DFT results

[r2SCAN] Sm2O2Te (I4/mmm): bulk/shear modulus ratio = 2.01, longitudinal sound velocity = 4.28 km/s, shear wave velocity = 2.34 km/s, v_m = 2.61 km/s, Debye temperature (Θ_D) = 284 K, glass limit of κ_lat = 0.67 W/m-K